When an In atom (with a share of the trapped electrons; neighbours O at 2.09, 2.15 and 2.18 Å; nearest metal Zn at 2.79 Å; 1.62 Å from the defect) at an O vacancy (charge 0; the missing O was bonded to 1 In, 1 Ga and 1 Zn; nearest metals In at 1.6 Å, Ga at 1.7 Å, Zn at 1.8 Å, In at 3.7 Å and Zn at 4.0 Å) in low-density amorphous InGaZnO4 (4.75 g/cm³) is calculated with LAK ΔSCF on r2SCAN geometries (remark: not checked against measurements; a learned potential made the glass), the In 3d core-level binding energy shift relative to the In average in the defect-free film is 0.23 eV.